the O/Ru(1 ML)/Pd/Ru(0001) system subjected to +2% strain was studied in the mean of r²SCAN and BEEF-vdW, where its adsorption energy E_ads of O at 1/4 monolayer equals -3.29 eV, its O–surface stretching frequency at 1/4 ML equals 435 1/cm and its energy of interchanging the first and second layers of the O-covered surface equals 0.057 eV/atom.

the Se_Si defect coordinated to 3 Ge and 1 Si at site 1 in plane 3 of Si₀.₅Ge₀.₅/a-Ti₀.₃₃(Si,Ge)0.67 junction sample 4 was studied in r²SCAN (VASP, relaxed), where its ΔE_seg (bulk reference) equals -1.15 eV, its electron Schottky barrier shift Δφ_Bn equals -0.571 eV and its volume expansion caused by the dopant equals 5.57 Å³.

Within HSE, P migration in the +1 charge state along the Si⁴⁺-O-Si⁴⁺ bridge in amorphous SiO₂ (model F, bridge 2, Si-O-Si angle 113°) is found to have a formation energy E_f with respect to the atom in crystalline silicon and a host of the same charge of -1.43 eV.

Within BEEF-vdW (VASP), oxygen on a monolayer of Ru on Pt on Pd(111) at +0.8% strain is found to have an adsorption energy E_ads of O at 1/4 monolayer of -2.98 eV.

Within CCSD(T) at the basis limit, C(OH)₂ insertion into H₃C-SiH₃ is found to have a barrier to insertion of 111.24 kJ mol⁻¹, a ΔE_r of -136.10 kJ mol⁻¹ and a ΔE_ST of the inserting species of 247.42 kJ mol⁻¹.

the Ru (10-14) GB with N interstitials at sites 1 and 3 was studied in LDA (CP2K, on a learned potential's structure), where its grain boundary specific resistivity equals 0.733 fΩ m².

Within PET-MAD (a learned potential), O on Rh(111) under -2% strain is found to have an adsorption energy E_ads of O at 1/4 monolayer of -2.78 eV, a differential O chemisorption energy (1/4 → 1/2 ML) of -2.28 eV, a differential adsorption energy of oxygen on going from 1/2 to 1 monolayer of -0.98 eV and an O–surface stretching frequency at 1/4 ML of 532 1/cm.

Within r²SCAN (our DFT code, on a learned potential's structure, grain ang: 15, mesh ang: 32, relaxed ang: 11), the W Σ9(114) GB doped interstitially with O at site 1 (cell enlarged by a factor of 2) is found to have an E_seg per defect of -2.53 eV and a grain boundary formation energy of 1.73 J/m2.

Within PET-MAD (a learned potential), the Si diffusion step along Si(0)-Si(II)-O at the Si(001)-SiO₂ boundary (structure A, entry 9, 2.36 Å Si-Si bond, 138° Si-O-Si angle) is found to have a formation energy E_f relative to the atom in bulk crystalline Si of 4.24 eV.

Within a tunnelling model on HSE06 + spin-orbit coupling, a-Ni₀.₅₀Si₀.₅₀/Si (contact sample 3, dopant: Sb_Si, plane 1, site 1, NN: 4 Si) is found to have a log base 10 of the area-specific contact resistance in Ω cm² of -8.97.

Within the mean of r²SCAN and BEEF-vdW, O/Ni(1 ML)/Cu(111) (ε = -4%) is found to have an adsorption energy E_ads of O at 1/4 monolayer of -2.41 eV, a work function change at 1/4 ML of 0.74 eV and an energy of interchanging the first and second layers of the O-covered surface of 0.32 eV/atom.

Within the mean of r²SCAN and BEEF-vdW, O adsorbed on monolayer Tc on Ir/Re(0001) under +6% strain is found to have an adsorption energy E_ads of O at 1/4 monolayer of -4.10 eV, a differential O chemisorption energy (1/4 → 1/2 ML) of -3.65 eV, a differential adsorption energy of oxygen on going from 1/2 to 1 monolayer of -3.19 eV, a work function change at 1/4 ML of 0.11 eV, an O–surface stretching frequency at 1/4 ML of 434 1/cm and an energy of interchanging the first and second layers of the O-covered surface of 0.60 eV/atom.

As hopping along Ge(for Si³⁺)-NH(for O)-Si⁴⁺ at a Si(111)/SiO2 interface, model A (across 33: Si-O-Si 149°) at -2.5% strain was studied in HSE06 (CP2K, on relaxed structures), where its energy difference for the hop (final minus initial) equals 1.10 eV.

Within r²SCAN (VASP, on a learned potential's structure), S migrating along Si²⁺–O–Si³⁺ at the Si(110)/SiO₂ interface (model C, across site 31, Si–O–Si angle of 153°) is found to have an activation energy for migration of 0.2 eV.

Within HSE06 (VASP), oxygen on a monolayer of Re on Pt(111) at +3% strain is found to have an adsorption energy E_ads of O at 1/4 monolayer of -3.94 eV, a differential O chemisorption energy (1/4 → 1/2 ML) of -3.45 eV and a work function change at 1/4 ML of -0.25 eV.

oxygen on Nb(110), after 100 L of O2 at 350 K was studied in PET-MAD (a learned potential), where its differential E_ads(O) at final coverage equals -4.93 eV and its average adsorption energy E_ads per oxygen adatom equals -5.50 eV.

Within HSE06 (VASP, on a learned potential's structure, mesh: 2), Ge hopping along Si²⁺-O-C(for Si³⁺) at a Si(110)/SiO2 interface, model D (across 12: Si-O-Si 134°) is found to have a formation energy E_f relative to the atom in bulk crystalline Si of 2.46 eV.

Within r²SCAN (VASP, unrelaxed, k points: 4, spin orbit: False), a-Pt₀.₅₀Si₀.₅₀/Si (contact sample 1, dopant: Sb_Si, plane 1, site 1, NN: 4 Si) is found to have a ΔE_seg (bulk reference) of -1.00 eV and an electron Schottky barrier shift Δφ_Bn of -0.333 eV.

Within r²SCAN, a Σ7(123) grain boundary in Mo with S at interstitial site 1 and O substituted at the tight site in a 2-fold supercell is found to have an E_seg per defect of -2.21 eV, a grain boundary formation energy of 0.12 J/m2, a GB excess volume of 0.767 Å and a grain boundary specific resistivity of 1.016 fΩ m².

Within r²SCAN (our DFT code, on a learned potential's structure, coarse mesh), a Σ19(116) grain boundary in W with B in hole 2 is found to have an E_seg per defect of -3.83 eV and a grain boundary formation energy of 0.84 J/m2.

Within ωB97M-V (PySCF, basis: jun-cc-pV(Q+d)Z), the reaction of HF with the H₂Si unit of an H-terminated Si₃O₃ ring is found to have an E(products) − E(reactants) of -0.581 eV.

the Cu Σ9(114) GB with O substituted at the compressed site was studied in r²SCAN (our DFT code, on a learned potential's structure), where its grain boundary specific resistivity equals 0.51 fΩ m².

P for Ge in the film (site 7, with 8 Ti and 1 Si as neighbours) at a contact of amorphous Ti0.62(Si,Ge)0.38 on Si0.5Ge0.5, sample 1 was studied in r²SCAN, where its volume expansion caused by the dopant equals -2.44 Å³, its energy remaining after the dopant is removed equals 0.00016 eV and its absolute value of the volume change that persists after the dopant is removed equals 0.11 Å³.

Within r²SCAN (CP2K, on a learned potential's structure), the second structural variant of the Σ17(530) grain boundary in copper is found to have a grain boundary specific resistivity of 0.217 fΩ m².